Simulation summary

At the LDA level, MoPI (P-6m2) (at 1.5 GPa) shows a density of states within about 0.2 eV of the Fermi level of 0.614 states/eV per atom.
According to PW91, V$_{2}$Ni (Fm$\bar{3}$m, cubic) has a density of states within about 0.2 eV of the Fermi level of 1.824 states/eV per atom and a mean Fermi velocity of 2.433 10⁵ m/s.
According to SCAN, Fe$_{2}$PI (P$\bar{6}$m2, hexagonal) has a density of states within about 0.2 eV of the Fermi level of 1.177 states/eV per atom, a mean Fermi velocity of 2.259 10⁵ m/s, a spin polarisation near the Fermi level of -45.71 % and a largest spin moment on one atom of 2.593 μB.
According to WC, PbCdS$_{2}$ (P4/mmm, tetragonal) (at 4 GPa) has a density of states within about 0.2 eV of the Fermi level of 0.141 states/eV per atom.
At the WC level, ZrTiN2 (P-6m2) shows a density of states within about 0.2 eV of the Fermi level of 0.659 states/eV per atom, a mean Fermi velocity of 2.621 10⁵ m/s, a spin polarisation near the Fermi level of 19.31 % and a largest spin moment on one atom of 0.335 μB.
According to RPBE, NiPt$_{3}$GeSi$_{3}$ (Pm, monoclinic) (-1% uniaxial strain along [100]) has a density of states within about 0.2 eV of the Fermi level of 0.281 states/eV per atom.
According to TPSS, Cd2Bi (Fd-3m) has a density of states within about 0.2 eV of the Fermi level of 0.469 states/eV per atom.
According to rev-vdW-DF2, 3R-TaS2 (R3m) (at 0.5 GPa) has a density of states within about 0.2 eV of the Fermi level of 0.776 states/eV per atom and a mean Fermi velocity of 2.633 10⁵ m/s.